crystal  symmetry  case  method  RPBE ΔE_ads(*H) [eV]  adsorption energy of OH calculated with the RPBE functional [eV]  E_ads(H) − E_ads(OH) (RPBE) [eV]
ZrAl3-type Pd3Tl  I4/mmm  (114) surface  RPBE  -0.41  0.80  -1.21